Computed values

PBEsol run on Ni_3 adsorbed on TMS-functionalized α-cristobalite SiO2(101) (2.4 O-TMS and 2.4 OH groups per nm²), lowest form found, unreacted with the surface (remark: the same calculation in r2SCAN+rVV10 missed its lab check; may include a change of the surface itself; an atom lies within the surface; rests on an intact structure that is metastable against reacting with the surface) finished: binding energy per atom against isolated adatoms (positive if bound) = 0.49 eV, energy to detach one atom as an isolated adatom = 1.78 eV